Computed values

Q: What does r2SCAN+rVV10 give for a substrate-free HfO2 film with a thickness of 5 cation layers, cut parallel to the (111) plane of the polar Pca21 crystal (c as the polar axis, uptake of 1 HF per surface in a 45 Å² cell) (remark: not checked against measurements; includes the effect of the field from its faces' net charge)?
A: The excess stress per face along the cell's 7.11 Å edge (positive if tensile) is 1.54 N/m, the excess stress per face perpendicular to the cell's 7.11 Å edge (positive if tensile) is 2.09 N/m and the magnitude of the shear excess stress per face along the cell's 7.11 Å edge is 0.01 N/m.